First-principles data

Calculations on the (101̄0) Nb₃W₂Mo₄ surface (P3̄m1, no. 164) (7.8 Å thick layer) with DFT (PBEsol) yield an electron work function of 4.07 eV.
Calculations on the (100) surface of TaNi4Ga (C2/m) (4.2 Å film) with vdW-DF3-opt1 yield an electron work function of 4.79 eV.
With DFT (PBEsol), we obtain for the (11-20) surface of MgGa (P-6m2) (7.9 Å film) an electron work function of 3.27 eV.
Calculations on the (110) surface of Ta3V2C5 (I4/mmm) (6.5 Å film) with r2SCAN meta-GGA yield an electron work function of 3.65 eV.
With HSE06 hybrid DFT, we obtain for the (101̄1) Ti₂In₂N surface (R3̄m, no. 166) (10.8 Å thick layer) an electron work function of 3.38 eV.
With r2SCAN meta-GGA, we obtain for the (311) Sc₃Ga surface (Pm3̄m, no. 221) (7.8 Å thick layer) an electron work function of 3.36 eV.
Calculations on the (110) surface of Ca2Pd6Sb (C2/m) (9.7 Å film) with v2-sregTM yield an electron work function of 3.40 eV.
Calculations on the (112̄0) Ti₄CuGaN₂ surface (P6̄m2, no. 187) (7.4 Å thick layer) with HSE06 hybrid DFT yield an electron work function of 3.05 eV.
Calculations on the (010) LaNi₂Zn₅ surface (Immm, no. 71) (3.6 Å thick layer) with r2SCAN meta-GGA yield an electron work function of 3.66 eV.
With HSE06 hybrid DFT, we obtain for the (100) Mn₂Fe₃Ni₂ surface (C2/m, no. 12) (4.9 Å thick layer) (remark: not the ground state; doubtful) an electron work function of 4.27 eV.
Calculations on the (112̄0) Ti₂TaMo₃ surface (P3m1, no. 156) (6.8 Å thick layer) with HSE06 hybrid DFT yield an electron work function of 4.79 eV.
With HISS, we obtain for the (001) lacunar spinel V₄GeSe₈ surface (F4̄3m, no. 216) (15.1 Å thick layer) (remark: doubtful: this k-mesh is coarse for a metal) an electron work function of 5.09 eV.
With vdW-DF3-opt1, we obtain for the (001) CaRhP surface (P2₁3, no. 198) (12.3 Å thick layer) an electron work function of 4.00 eV.
Calculations on the (100) surface of GdIr2Si2 (I4/mmm) (8.1 Å film) with DFT (PBEsol) (remark: not the ground state) yield an electron work function of 4.38 eV.
With DFT-LDA, we obtain for the (112̄0) Ni₂AgAl₃ surface (P3m1, no. 156) (4.2 Å thick layer) an electron work function of 4.55 eV.
With DFT (PBEsol), we obtain for the (112̄0) MnFe₄Co surface (P3m1, no. 156) (3.6 Å thick layer) (remark: doubtful: a missing or small moment may come from starting with too little spin, or none) an electron work function of 4.60 eV.
Calculations on the (112̄0) SrNiCu₂ surface (R3m, no. 160) (6.2 Å thick layer) with DFT (PBEsol) yield an electron work function of 3.62 eV.
With r2SCAN meta-GGA, we obtain for the (001) LaCuGe₂ surface (Cmcm, no. 63) (8.4 Å thick layer) an electron work function of 3.72 eV.
With HSE06 hybrid DFT, we obtain for the (010) Ca₂Fe₂Ge₂N surface (C2/m, no. 12) (3.9 Å thick layer) an electron work function of 3.69 eV.
Calculations on a (0001) film of Pt2In3 (about 11 Å thick, with Zn for the outermost In) with DFT (PBEsol) yield an electron work function of 4.69 eV.
With r²SCAN+SOC, we obtain for the (110) LiZrRhPb surface (F4̄3m, no. 216) (11.5 Å thick layer) an electron work function of 3.15 eV.
Calculations on the (100) TaNi₅ surface (C2/m, no. 12) (15.2 Å thick layer) with DFT (PBEsol) yield an electron work function of 4.78 eV.
Calculations on the (010) surface of Ba3LaO4 (Pmn21) (7.6 Å film) with DFT (PBEsol) yield an electron work function of 2.60 eV.
With DFT (PBEsol), we obtain for the (100) Zr₂Co₂Al surface (Immm, no. 71) (4.0 Å thick layer) an electron work function of 4.19 eV.
Calculations on the (100) Pt₂AuGa₂ surface (P4/mbm, no. 127) (3.7 Å thick layer) with DFT-LDA yield an electron work function of 4.99 eV.
Calculations on a (110)-oriented film of MnAu₈Cu₂ (film thickness ~8 Å, plane indexed on the ordered lattice, Pd replacing the outermost Au atoms) with DFT (PBEsol) yield an electron work function of 4.82 eV.
With SOGGA, we obtain for a (100)-oriented film of BaZn₂InSn (film thickness ~9 Å, plane indexed on the ordered lattice, Ag replacing the outermost In atoms) an electron work function of 3.27 eV.
With HSE06 hybrid DFT, we obtain for the (100) ZrCoSi surface (P4/nmm, no. 129) (9.3 Å thick layer) an electron work function of 3.81 eV.
Calculations on a (001) film of CaPd2Sn (about 11 Å thick (on the ordered crystal's own axes), with Cd for the outermost Ca) with HSE06 hybrid DFT yield an electron work function of 4.30 eV.
With DFT-LDA, we obtain for the (110) MnBiO₄ surface (I4₁/amd, no. 141) (10.2 Å thick layer) an electron work function of 5.87 eV.
Calculations on the (112̄0) BaSrPdAl surface (R3m, no. 160) (8.8 Å thick layer) with HSE03 yield an electron work function of 2.74 eV.
Calculations on the (001) surface of CuTiGe (I4/mmm) (13.0 Å film) with r2SCAN meta-GGA yield an electron work function of 3.56 eV.